Calculated properties

bare Ru(0001) versus amorphous SiO2 with 4.1 OH per nm², initial uptake of bis(ethylcyclopentadienyl)ruthenium after the inhibitor 2,2,6,6-tetramethyl-3,5-heptanedione (enol) (100 Pa; a layer with a one-molecule gap in each cell wherever it stays), precursor at 10 Pa / transition-state theory on optB88-vdW//r2SCAN+rVV10 (no better than guessing on published processes) (remark: r2SCAN+rVV10 missed its lab check on sticking probabilities; first steps on ideal surfaces, not a film's selectivity; one patch of a glass that a learned potential made; the limits are for a further step that takes 1 s or no time; the slab has a lower form; this approach missed its lab check on selectivity; uptake on Ru(0001) is rough; uptake on SiO2 may be too low) / lower limit of log10 of the uptake rate on Ru(0001) over that on SiO2 (250 °C): 6.4 / lower limit of log10 of the uptake rate on Ru(0001) over that on SiO2 (350 °C): 5.7 / upper limit of log10 of the uptake rate on Ru(0001) over that on SiO2 (250 °C): 10.6 / upper limit of log10 of the uptake rate on Ru(0001) over that on SiO2 (350 °C): 11.3